Simulation summary

| formula | space group | case | method | ΔE_sub [eV] |
|---|---|---|---|---|
| Al2LaGe2 | P-3m1 | Zn on the Al site (Zn_Al), 1 of 12 replaced | PBEsol | -0.03 |
| chalcopyrite ZnGeAs2 | I-42d | W on the Zn site (W_Zn), 1 of 8 replaced | MACE-MPA-0 (machine-learned potential) | 2.73 |